First-principles data

According to HSE06+D3, InSiTe3 (R-3) has a total magnetic moment per atom of 0.00 Bohr magnetons per atom.
According to GGA-PBE, NbGdN2 (P63/mmc) has a total magnetic moment per atom of 0.00 Bohr magnetons per atom.
At the r²SCAN+rVV10 level, Cs2AuInI6 (I4/mmm) shows a total magnetic moment per atom of 0.00 Bohr magnetons per atom.
At the r²SCAN level, TlLuLi2 (Fm-3m) shows a total magnetic moment per atom of 0.00 Bohr magnetons per atom.